Calculations on CsRbCu2S2 (space group P21/m) with r2SCAN+rVV10 yield a ΔEf of -0.87 eV per atom. Calculations on N3H12Al2P3O12 (space group C2/c, monoclinic) with r2SCAN yield a ΔEf of -1.67 eV per atom. Calculations on YSi (space group Pnma, orthorhombic) with r2SCAN yield a ΔEf of -0.90 eV per atom. In the lab, YSi (Cmcm) shows a formation enthalpy of -135 kJ/mol (298 K). Calculations on TaBr2F2 (space group Immm, orthorhombic) with r2SCAN+rVV10 yield a ΔEf of -2.21 eV per atom. Calculations on TaMn2Te6 (space group C2/m, monoclinic) with r2SCAN+rVV10 yield a ΔEf of -0.38 eV per atom. With r2SCAN, we obtain for Ti2PaScO8 (space group I-4, tetragonal) a ΔEf of -3.57 eV per atom. Calculations on Ru3Cr2V3 (space group Immm, orthorhombic) with r2SCAN yield a ΔEf of -0.19 eV per atom. With r2SCAN, we obtain for SrAsF10B (space group Pnma, orthorhombic) a ΔEf of -3.07 eV per atom. Calculations on Ca5Sr (space group Amm2, orthorhombic) with r2SCAN yield a ΔEf of -0.01 eV per atom. With r2SCAN, we obtain for double perovskite IrMgEu2O6 a ΔEf of -2.49 eV per atom. With r2SCAN+rVV10, we obtain for CrCu2Se4 (space group I-42m, tetragonal) a ΔEf of -0.30 eV per atom. Calculations on Fe2CuCl8 (space group C2/m, monoclinic) with r2SCAN+U+rVV10 yield a ΔEf of -0.88 eV per atom. With r2SCAN, we obtain for CsCr3S5 (space group C2/m) a ΔEf of -1.18 eV per atom. Calculations on CaLaY2 (space group R-3m) with r2SCAN yield a ΔEf of 0.08 eV per atom. Calculations on Al3Ru2Ni (space group P4/mmm, tetragonal) with r2SCAN yield a ΔEf of -0.73 eV per atom. With r2SCAN, we obtain for Al3Zn2Mg (space group Immm, orthorhombic) a ΔEf of 0.00 eV per atom. Calculations on ScNa3Sb2S6 (space group C2/m, monoclinic) with r2SCAN yield a ΔEf of -1.17 eV per atom. With r2SCAN, we obtain for RaPb(BO3)2 (space group R-3) a ΔEf of -2.29 eV per atom. With r2SCAN+U, we obtain for V3CaO6 (space group P42/nmc, tetragonal) a ΔEf of -2.69 eV per atom. With r2SCAN+U, we obtain for AgTi(SO4)2 (space group C2/m) a ΔEf of -1.78 eV per atom. Calculations on BaCaPd4Sn2 (space group P-6m2) with r2SCAN yield a ΔEf of -0.73 eV per atom. Calculations on AlIr2Co2Ti2Mg (space group P-4m2, tetragonal) with r2SCAN yield a ΔEf of -0.72 eV per atom. Calculations on Pd3Cs2Po4 (space group Fmmm, orthorhombic) with r2SCAN+rVV10 yield a ΔEf of -0.57 eV per atom. With r2SCAN, we obtain for Ga2Cu3Pd4 (space group P-3m1, trigonal) a ΔEf of -0.41 eV per atom. Calculations on AlNi5Se8 (space group F-43m, cubic) with r2SCAN yield a ΔEf of -0.44 eV per atom. With r2SCAN, we obtain for Mg2LaCaGe2 (space group P-3m1, trigonal) a ΔEf of -0.61 eV per atom. Calculations on RhNi2Sr (space group R-3m, rhombohedral) with r2SCAN yield a ΔEf of -0.08 eV per atom. Calculations on CuRbCsBr4 (space group P21, monoclinic) with r2SCAN+U+rVV10 yield a ΔEf of -1.36 eV per atom. With r2SCAN+U, we obtain for NiPb2TeO6 (space group Fm-3m, cubic) a ΔEf of -1.28 eV per atom. With r2SCAN, we obtain for RuCa2K3O6 (space group C2/m, monoclinic) a ΔEf of -2.09 eV per atom. With r2SCAN, we obtain for PdBaF5 (space group P-1, triclinic) a ΔEf of -2.70 eV per atom. With r2SCAN, we obtain for Zn2AuZr2 (space group P4/mbm, tetragonal) a ΔEf of -0.44 eV per atom.